copper tungsten fluoride (CuWF8) (P21) / r²SCAN+rVV10 / V/N: 13.8 Å³/atom